Formula & Symmetry & System & Theory & net spin magnetisation per cell [Bohr magnetons] & max. atomic spin moment ms [Bohr magnetons] \\
\hline
zircon LuVO₄ & - & substitutional Ti impurity at the Lu site (Ti(Lu)), 1 in 6 & r2SCAN+rVV10 & 1 & 0.728 \\
Mg₂SnGeN₄ & Pmn2₁ & substitutional In impurity at the Sn site (In(Sn)), 1 in 4 & DFT (PBEsol) & 0.971 & 0.136 \\